With GAM, we obtain for the (101) surface of alpha-CuAlBr4 (P-42c) (10.0 Å film) (remark: doubtful: it includes the strain energy of another functional's geometry) a surface energy of 0.07 J/m2.

Calculations on a sheet of AlB3N2P2 (Cm) (2 layers) with TASK (remark: doubtful) yield an electron affinity of 3.28 eV.

With PBEsol+DMFT, we obtain for tetragonal chromium bromide (CrBr₂) (P4₂/mnm, no. 136) a calculated band gap of 1.65 eV.

With r²SCAN, we obtain for a Ge-for-Sb substitution in orthorhombic strontium zinc antimonide (Sr₂ZnSb₂) (Ibam, no. 72) (1-in-12 replacement) a lattice constant a of 6.899 Å, a lattice constant b of 13.58 Å, a lattice constant c of 6.752 Å, a mean distance from the doped site to its 2 nearest neighbours of 2.535 Å and a change in volume per atom of -1.119 %.

Calculations on the (100) surface of La2Sb (I4/mmm) (9.1 Å film) with WC yield a work function of 2.15 eV.

Calculations on a (001)-oriented surface of orthorhombic lanthanum platinum germanide (LaPt₂Ge) (Cmcm, no. 63) (12.5 Å thick) with HSE yield a calculated band gap of 0.00 eV.

Calculations on tetragonal yttrium palladium rhodium germanide (Y₂Pd₃RhGe₄) (P4̄m2, no. 115) with GGA-PBEsol yield a density of states within about 0.4 eV of the Fermi level of 0.480 states/eV per atom.

With r²SCAN, we obtain for cubic Fe₃Ir intermetallic (Fm3̄m, no. 225) a density of states within about 0.4 eV of the Fermi level of 0.451 states/eV per atom, a spin polarisation near the Fermi level of -24.11 % and a largest spin moment on one atom of 3.023 μB.